Calculated properties

trigonal CrFrMo₂O₈ (P3̄m1)
functional: r2SCAN+U shifted to the HSE06 gap
direct absorption edge (α = 1 μm⁻¹): 4.48 eV
calculated energy difference ΔE (absorption onset minus band gap): 0.29 eV
direct absorption edge (α = 10 μm⁻¹): 4.95 eV
optical absorption coefficient for vertical transitions at a wavelength of 589 nm: 0.00 per μm
photovoltaic efficiency limit of a 0.5 μm film from direct optical transitions: 0.0 %

triclinic O₁₁Sr₃Te₄ (P1̄)
functional: r²SCAN
splitting of the top two valence bands: 0.00 eV

Ti3TaCo2 (P4/mmm)
functional: r²SCAN
density of electronic states at εF: 0.74 per eV per atom

tetragonal Co₄Sb₂Y (P4₂/mnm)
functional: r²SCAN
volume per atom: 17 Å^3/atom

monoclinic Mn₂PaTe₆Tl₃ (C2/m)
functional: r2SCAN+rVV10
formation energy per atom: -0.6 eV/atom

monoclinic CrMg₂N₄Ta (P2/m)
functional: r²SCAN
bulk elastic modulus: 214 GPa

tetragonal Ga₂MgSn₂ (P4/mbm)
functional: r²SCAN
formation energy per atom: 0.1 eV/atom

trigonal Cl₆CsLiSe (P312)
functional: r2SCAN+rVV10
electron band mass: 8.40 m₀